Computed values

compound  space group  system  functional  remark  isotropic ⁸⁷Sr hyperfine coupling constant [MHz]  axial part (A∥ − A_iso)/2 of the ⁸⁷Sr hyperfine interaction [MHz]
tetragonal SrTiO3  I4/mcm  Mn on Ti's site, charge 0, spin 3/2, about C1 symmetry, nucleus: Sr with 12 O at 2.67 to 2.88 Å, 3.34 Å from the atom with the most spin, mean of 6 alike  r2SCAN on HSE06 geometries  some of the distortion may be the host's own; its structure isn't quite that of the measured centre; the isotropic part lacks core polarization  -0.59  -0.09